First-principles data

DFT (PBE) gives spinel Fe$_2$MnO$_4$ (remark: not the ground state; doubtful) a density of states within about 0.4 eV of the Fermi energy of 1.020 states/eV per atom and a spin polarization ratio near the Fermi energy of -5.86 %.
DFT (LDA) gives ordered Ti$_{0.5}$Hf$_{0.5}$Se$_2$ [P-3m1] a density of states within about 0.4 eV of the Fermi energy of 0.260 states/eV per atom.
DFT (r2SCAN) predicts that a Ga atom occupying an Al lattice site (next to 8 Al, 1 Nb and 3 Ti) in TiNbAl$_6$ [C2/m] (substitution level 1/18) has a density of states within about 0.4 eV of the Fermi energy of 0.300 states/eV per atom.
DFT (LDA) gives Bi substituting for W (site 2 of 2) in W3VS8 [P-6m2] (16.7% Bi) a density of states within about 0.4 eV of the Fermi energy of 0.299 states/eV per atom, a total magnetic moment per cell of 0.002 μB and a largest atomic spin magnetic moment of 0.012 μB.
DFT (PBEsol) predicts that a Mn atom occupying a Cr lattice site in Mo$_3$CrN$_4$ [P-6m2] (substitution level 1/4) has a density of states within about 0.4 eV of the Fermi energy of 0.530 states/eV per atom, a spin polarization ratio near the Fermi energy of 13.92 % and a largest atomic spin magnetic moment of 2.154 μB.
DFT (PBEsol) gives a Ga atom occupying a Nb lattice site in NbSi$_3$C$_4$ [P3m1] (substitution level 1/4) a density of states within about 0.4 eV of the Fermi energy of 0.155 states/eV per atom.
DFT (PBE) gives a Bi atom occupying a vanadium lattice site in tetragonal rutile vanadium dioxide (substitution level 1/8) a density of states within about 0.4 eV of the Fermi energy of 0.439 states/eV per atom, a spin polarization ratio near the Fermi energy of 82.92 %, a total magnetic moment per cell of 6 μB and a largest atomic spin magnetic moment of 1.056 μB.
DFT (PBE) gives a N atom occupying a C lattice site in Si$_2$CGe [P3m1] (substitution level 1/9) a density of states within about 0.4 eV of the Fermi energy of 0.220 states/eV per atom.
DFT (LDA) gives a neutral vacant Zr site in ordered Ti$_{0.5}$Zr$_{0.5}$SSe [P-3m1] (calculated in a cell of 24 atoms) a density of states within about 0.4 eV of the Fermi energy of 0.556 states/eV per atom.
optB88-vdW predicts that an As atom occupying a C lattice site in Si$_3$C [P-1] (substitution level 1/8) has a density of states within about 0.4 eV of the Fermi energy of 0.149 states/eV per atom.
DFT (PBE) gives a Si atom occupying a Sb lattice site in Ag$_3$Sb [Pmmn] (25% Si doping, +2% biaxial strain in the (010) plane) a density of states within about 0.4 eV of the Fermi energy of 0.261 states/eV per atom.
DFT (LDA) predicts that ordered NbAs$_{0.5}$P$_{0.5}$ [Imm2] (remark: doubtful: the average over energy may be far from the value at the Fermi level itself, and can even change the other way) has a density of states within about 0.4 eV of the Fermi energy of 0.302 states/eV per atom.